Computed values

- Ag2Ni2Sn3 [No. 38]: r2SCAN lowest ω_opt(Γ) (< 0 if imaginary) 24.06 cm^-1